When the band of the skeletal bend at CH bonded to two C and Ru (2 modes per cell) at the reacting site after the step O-H* + RuCpEt(CO)2 → O-Ru(C5H5)(CO)2* + C2H6 on α-cristobalite SiO2(101) with 4.9 single silanols per nm² (1.6 nm² cell) is calculated with PBEsol (remark: such values missed their lab check in r2SCAN+rVV10; the product may have lower forms), the harmonic band position averaged over modes with intensities as weights is 601 cm^-1.